DFT results

## MgZrN$_{2}$(110) surface (space group No. 141), 7.9 Å film
r2SCAN+rVV10 results
theoretical band gap: 1.01 eV

## GeBiTe$_{3}$ (space group No. 12)
r2SCAN results
theoretical band gap: 0.00 eV